First-principles data

We ran GGA-PBEsol on YLuTi2O6 (space group P-3m1) and found that its D(E) averaged from about 0.2 eV below to about 0.2 eV above E_F is 0.522 states/eV per atom, its spin polarization near the Fermi level is 40.35 % and its maximum local spin moment is 0.182 μB.

When AgNb3Ta2 (space group Cmmm, #65) is calculated with HSE, the D(E) averaged from about 0.2 eV below to about 0.2 eV above E_F is 0.836 states/eV per atom, the polycrystalline shear modulus in the Voigt-Reuss-Hill approximation is 54.00 GPa, the VRH Young's modulus is 146.6 GPa, the ν_VRH is 0.357, the aggregate compressional wave velocity V_P is 4.580 km/s and the transverse wave speed c_T in a polycrystalline solid is 2.157 km/s.

We ran r²SCAN on CoCdOS (space group P4/nmm, #129) and found that its D(E) averaged from about 0.2 eV below to about 0.2 eV above E_F is 0.274 states/eV per atom, its spin polarization near the Fermi level is -5.52 % and its maximum local spin moment is 2.358 μB.

We ran GGA-PBEsol on Co2RuTa (space group I4/mmm, #139) (-1.6% biaxial strain in the (001) plane) and found that its D(E) averaged from about 0.2 eV below to about 0.2 eV above E_F is 0.844 states/eV per atom, its avg. Fermi velocity v_F is 3.017 10⁵ m/s, its total energy per atom referenced to zero strain is 10.27 meV atom⁻¹ and its half-trace of the in-plane stress tensor (compression negative) is -8.274 GPa.